Calculated properties

[rev-vdW-DF2//r2SCAN+rVV10] bare C54-TiSi2(001), etch step XeF2(g) → 2 F (each on 1 Ti) + Xe (on 1 Ti) (XeF2 breaking its Xe-F bond), 1.57 nm² surface cell (remark: not checked against measurements; its electronic state is in doubt; the surface is metastable, as it has a lower form): reaction energy (from the separated reactants to the product) = -8.00 eV
[PBE0-D3(BJ) on r2SCAN+rVV10 geometries] organosilicate glass (SiCOH) with two methyl groups to three Si (modelled as Si27C18O45H54), reaction Si-O + H2O → Si-OH + H-O of one molecule with one Si-O bond, at one 1.63 Å bond picked as typical, with the attacked Si bonded to 3 O and 1 C, and the leaving O to 2 Si at an angle of 145° to the bond (remark: the same calculation in r2SCAN+rVV10 missed its lab check on reaction energies; the glass is a bond-switching model): reaction energy (from the free gas and the empty glass, negative if favourable) = 0.01 eV
[RPBE//r2SCAN+rVV10] β-Si3N4(0001) surface with 6.0 NH2/nm² and 6.0 NH/nm², reaction N-H* + SiMe3(NEt2) → N-SiMe3* + HNEt2 (first ligand exchange), 1.50 nm² surface cell (remark: not checked against measurements; the by-product is still bonded): reaction energy (from the separated reactants to the adsorbed products, before desorption) = 2.86 eV
[r2SCAN+rVV10//rev-vdW-DF2] cyclo[CCHCHCHCH]* → cyclo[CCCHCHCH]* + H* on the Si-terminated (10-12) surface of TaSi2 (remark: not checked against measurements; the surface itself rearranges): reaction energy (each species adsorbed separately) = -0.44 eV
[rev-vdW-DF2] the reaction cyclo[CH2CH2CHCHCH]* → CpH* + H* on Al-terminated Al3Ta(110) (remark: not checked against measurements): reaction energy (each species adsorbed separately) = 0.81 eV
[optB88-vdW//r2SCAN+rVV10] bare Ru(0001), reaction PhSH → S* + C6H5* + H* (in which further bonds part too; PhSH = benzenethiol), 1.01 nm² cell (remark: not checked against measurements; other bonds change too): reaction energy (from the separated reactants to the adsorbed products) = -4.70 eV
[r2SCAN+rVV10] glassy LaAlO3, reaction La-O + NH3 → La-NH2 + H-O of one molecule with one La-O bond, one 2.79 Å bond, chosen for its low-lying saddle point, between the attacked La (bonded to 6 O) and the leaving O (bonded to 4 La, at 87°, 127° and 130° to the bond) (remark: this method missed its lab check on reaction energies; a learned potential made the glass; other bonds change too; the search is unsure in glasses with a metal; the attacked bond doesn't fully break): reaction energy (from the free gas and the empty glass, negative if favourable) = -0.51 eV
[rev-vdW-DF2] formation of Mo(NH3)F4* and F* from Mo(NH3)F5* on the Mo/N-terminated β-Mo2N(001) slab (remark: this method puts whole depositions too far uphill): reaction energy (each species adsorbed separately) = -1.73 eV
[rev-vdW-DF2//r2SCAN+rVV10] Cl-terminated Si(100)-(2×1), one Cl per surface dimer atom, reaction Cl* + SiHCl3 → H* + SiCl4, 1.18 nm² supercell (remark: not checked against measurements): reaction energy (from the separated reactants to the adsorbed products) = -0.27 eV, reaction energy (from the separated reactants to the separated products) = 0.03 eV, desorption energy of the gaseous product = 0.30 eV
[optB88-vdW//r2SCAN+rVV10] OH-terminated amorphous Al2O3 (7.2 OH nm⁻²), reaction WF6 → WF5* + F* at a full inhibitor layer of acetic acid (bound by AcOH + OH* → C2H3O2* + H2O; 5.4 per nm²), less one molecule per cell,, 1.11 nm² supercell (remark: not checked against measurements; a product has no bond to the surface, and might desorb; a surface atom is drawn up, over an unknown barrier; one patch of a glass that a learned potential made; the reference layer relaxed to a lower form; the slab has a lower form): reaction energy (from the separated reactants to the adsorbed products) = -0.12 eV
[RPBE//rev-vdW-DF2] surface decomposition of CHNH2* to CNH2* + H* on the Si termination of Mo3Si(110) (remark: not checked against measurements): reaction energy (each species adsorbed separately) = 0.67 eV
[optB88-vdW//rev-vdW-DF2] surface decomposition of CH3CHC* to CH2CHC* + H* on the Al termination of RuAl(100) (remark: not checked against measurements): reaction energy (each species adsorbed separately) = -0.15 eV
[optB88-vdW//rev-vdW-DF2] reaction ScCp2Cl* → ScCpCl* + (Cp)* on Al/Sc-terminated Al3Sc(111) (remark: this method puts whole depositions too far uphill): reaction energy (each species adsorbed separately) = -0.70 eV
[optB88-vdW//rev-vdW-DF2] dissociation step *Mo(CH2CHCH2)(CO) → *Mo(CO) + *CH2CHCH2 on the (321) facet of Mo (remark: this method puts whole depositions too far uphill): reaction energy (each species adsorbed separately) = 0.14 eV
[rev-vdW-DF2] the reaction AlH(N(CH3)3)* → AlH* + N(CH3)3* on Al-terminated γ-TiAl(110) (remark: this method puts whole depositions too far uphill): reaction energy (each species adsorbed separately) = -0.25 eV
[RPBE//rev-vdW-DF2] hydrogen-assisted abstraction Ni(CH2CHCH2)2* + H* → Ni(CH2CHCH2)* + CH3CHCH2* on Ni-terminated δ-Ni2Si(100) (axes b < a < c) (remark: this method puts whole depositions too far uphill): reaction energy (each species adsorbed separately) = -1.01 eV
[PBE0-D3(BJ) on r2SCAN+rVV10 geometries] amorphous SiCN:H with a hydrogen content of 39 at.% (simulation cell Si36N22C28H54), reaction Si-CH3 + HF → Si-F + CH4 of one molecule with one Si-CH3 bond, one representative bond, d(Si–C) = 1.87 Å, attacked Si bound to 1 H + 3 C, leaving C to 3 H + 1 Si, angles to the bond at C = 105°, 113°, 114° (remark: the same calculation in r2SCAN+rVV10 missed its lab check on reaction energies; the glass is a bond-switching model): reaction energy (from the free gas and the empty glass, with the by-product removed to the gas, negative if favourable) = -1.46 eV
[optB88-vdW//rev-vdW-DF2] SiH2CH3* → SiHCH3* + H* on the Sc/Si-terminated ScSi(010) surface (lattice constants c < a < b) (remark: not checked against measurements; the program warned about an electronic state): reaction energy (each species adsorbed separately) = -0.06 eV
[rev-vdW-DF2//r2SCAN+rVV10] α-cristobalite SiO2(101) with single silanols (one OH per surface Si) at 4.9 per nm², reaction O-AlMe(OiPr)* → O-AlMe(OH)* + MeCH=CH2 (alkene elimination; following O-H* + AlMe2(OiPr) → O-AlMe(OiPr)* + CH4; the grafted Al is bonded to one O and one OH of the surface), 1.63 nm² surface cell (remark: not checked against measurements): reaction energy (to the separated products) = 1.42 eV, reaction energy (to the separated products, at the best site found) = 0.84 eV, reaction energy (to the adsorbed products, before desorption) = 0.91 eV, desorption energy of the gaseous product = 0.50 eV
[RPBE//rev-vdW-DF2] surface step CH3C(O)CHC(O)CH2O* + O* → CH3C(O)CHC(O)CHO* + OH* on the (111) face of copper (remark: not checked against measurements): reaction energy (each species adsorbed separately) = -0.04 eV
[RPBE//rev-vdW-DF2] surface step RhF2* + H* → RhF* + HF* on the (111) face of rhodium (remark: this method puts whole depositions too far uphill): reaction energy (each species adsorbed separately) = -0.03 eV
[r2SCAN+rVV10] bare TiC(100) slab, reaction MoF6 → MoF4* + F* + F* (in which further bonds part too), 1.21 nm² supercell (remark: not checked against measurements; other bonds change too): reaction energy (from the separated reactants to the adsorbed products, with the surface annealed) = -3.99 eV
[r2SCAN+rVV10//rev-vdW-DF2] hydrogen atom transfer from adsorbed 1,3-cyclohexadiene to the Ir(111) surface to leave the adsorbed CH2CHCHCHCHCH ring, chd: 1,3-cyclohexadiene (remark: not checked against measurements): reaction energy (each species adsorbed separately) = -0.60 eV
[RPBE//rev-vdW-DF2] dissociation of adsorbed TiHNF into adsorbed TiNF and H on the N/Ti-terminated TiN(100) surface (remark: this method puts whole depositions too far uphill): reaction energy (each species adsorbed separately) = 1.19 eV
[optB88-vdW//rev-vdW-DF2] the reaction HCO* → CH* + O* on Mo/Si-terminated tetragonal MoSi2(110) (remark: not checked against measurements): reaction energy (each species adsorbed separately) = -1.41 eV
[RPBE//rev-vdW-DF2] bromine transfer from adsorbed Ta(NH)Br2 to the N-terminated ε-TaN(10-11) surface to form adsorbed Ta(NH)Br (remark: this method puts whole depositions too far uphill): reaction energy (each species adsorbed separately) = -0.28 eV
[RPBE//r2SCAN+rVV10] (2×1)-reconstructed Si0.5Ge0.5(100) surface with each dimer atom terminated by one hydrogen atom, etch step (*Ge)2(*SiH)GeH + Cl(g) → (*Ge)2(*SiH)Ge• + HCl(g) (Cl• taking H), 1.22 nm² surface cell (remark: not checked against measurements; one random arrangement of the alloy; without the halogen atom's spin-orbit coupling): reaction energy (from the separated reactants to the separated products) = -1.51 eV, reaction energy (from the separated reactants to the adsorbed products, before desorption) = -1.43 eV
[RPBE//rev-vdW-DF2] Co–I bond cleavage in adsorbed CoI, leaving Co* and I*, on CoSi2(111) with Si termination (remark: this method puts whole depositions too far uphill): reaction energy (each species adsorbed separately) = 0.00 eV
[rev-vdW-DF2] AlH(N(CH3)2)* → AlH* + N(CH3)2* on the W(110) surface (remark: this method puts whole depositions too far uphill): reaction energy (each species adsorbed separately) = 0.04 eV
[RPBE//rev-vdW-DF2] the reaction H2O* + O* → 2 OH* on Si-terminated Mo5Si3(110) (remark: not checked against measurements): reaction energy (each species adsorbed separately) = -0.38 eV
[RPBE//r2SCAN+rVV10] otherwise H-passivated Ge(001)-2×1 surface, reaction SiH3* + H* → SiH2* + H2(g) (elimination from an adsorbed fragment; the group's H leaves with the other site's H) at neighbouring atoms of two dimers in one row (Ge-SiH3 and Ge-H), 2.56 nm² surface cell (remark: not checked against measurements; the path's product lies well above the lowest): reaction energy (to the separated products) = 1.84 eV, reaction energy (to the adsorbed products, before desorption) = 1.90 eV, desorption energy of the gaseous product = -0.06 eV
[HSE06-D3(BJ)//r2SCAN+rVV10] clean Si0.75Ge0.25(001)-(2×1) at the in-plane lattice constant of Si (−1.0% strain), reaction GeH4(g) → GeH3* + H* (dissociative adsorption; GeH3 goes to the Ge atom and H to the Si atom) at the two atoms of one dimer (bare Si and bare Ge), 2.36 nm² surface cell (remark: not checked against measurements; one random arrangement of the alloy; other bonds change too; the product isn't quite the equation's): reaction energy (from the separated reactants to the product) = -2.22 eV